- Rh/Ru/Rh trilayer of fcc Rh(111) and hcp Ru(0001), the Ru being 7 atomic planes thick, listed from the bottom up, strained by up to 0.4%, close-packed rows parallel, the two leads twinned: LAK + Landauer transport (remark: the same calculation in r2SCAN missed its lab check on sharp joins of pure metals; an idealized interface) specific resistance 0.527 fΩ m², mean electron reflection probability 54.0 %, Landauer conductance per area 1.026 ×10¹⁵ S/m²
- sigma-3 asymmetric tilt grain boundary (111̄)/(1̄1̄5) with tilt axis [11̄0] in fcc Ir: PBEsol + SOC + Landauer transport (remark: the same calculation in r2SCAN missed its lab check) specific resistance 0.532 fΩ m², mean electron reflection probability (incident from the (11-1) grain) 48.3 %, mean electron reflection probability (incident from the (-1-15) grain) 51.7 %, Landauer conductance per area 0.9391 ×10¹⁵ S/m²
- the a fault with a vector of about [0.63 -0.63 0.5], which began as the antiphase boundary on (1 1 0) with displacement vector 1/2[1 -1 1] in CsCl-type RuAl: PBEsol + Landauer transport (remark: the same calculation in r2SCAN missed its lab check on pure metals' clean boundaries; it slid to another displacement vector as it relaxed) specific resistance 1.57 fΩ m², mean electron reflection probability 68.2 %, Landauer conductance per area 0.4347 ×10¹⁵ S/m²
- the Σ13 (510)[001] symmetric tilt grain boundary in fcc Rh: LAK + Landauer transport (remark: the same calculation in r2SCAN missed its lab check) specific resistance 0.324 fΩ m², mean electron reflection probability 43.6 %, Landauer conductance per area 1.347 ×10¹⁵ S/m²